Simulation summary

Calculations on Be on Si's site next to Be on Si's site in 4H-SiC (P63mc) (4H polytype, charge -1, spin 1/2, on the hexagonal site of Si and the hexagonal site of Si, about C1 symmetry) with r²SCAN on HSE06 geometries yield a net spin on all the Be atoms of 0.06 electrons, a net spin on all the C atoms of 0.91 electrons and a net spin on all the Si atoms of 0.03 electrons.

With r²SCAN on HSE06 geometries, we obtain for Be on Zr's site in monoclinic ZrO2 (P21/c) (charge -1, spin 1/2, about C1 symmetry) (remark: this charge is never the stable one) a net spin on all the Be atoms of 0.00 electrons, a net spin on all the O atoms of 1.03 electrons and a net spin on all the Zr atoms of -0.03 electrons.